| Formula | System | Theory | Remark | E<sub>TS</sub> − E<sub>IS</sub>, with the reactants adsorbed separately as the initial state [eV] |
|---|---|---|---|---|
| bimolecular surface reaction of RhCl(CO)<sub>2</sub> and BH<sub>2</sub> adsorbates to Rh(CO)<sub>2</sub> and BH<sub>2</sub>Cl adsorbates on the (100) face of rhodium | - | rev-vdW-DF2 | this method missed its lab check; only an estimate, as no saddle converged; further bonds break past the saddle | 1.13 |
| step AlH<sub>3</sub>* + CuCl* → AlH<sub>3</sub>Cl* + Cu* on the η2-CuAl(001) surface terminated by Al/Cu (setting b < c < a) | - | r2SCAN+rVV10//rev-vdW-DF2 | the same calculation in rev-vdW-DF2 missed its lab check; a lower path, on which other bonds change too, may exist | 0.68 |
| the reaction RuCl2(CO)3* + Al* → RuCl(CO)3* + AlCl* on Ru(0001) precovered with 13.2 Al per nm² | 1.59 nm² cell | optB88-vdW//rev-vdW-DF2 | the same calculation in rev-vdW-DF2 missed its lab check on clean surfaces' barriers; an adsorbed state may be short-lived; it may split as it lands; the surface itself rearranges; the search may have missed a lower arrangement of the layer; only an estimate, as no saddle converged | 0.25 |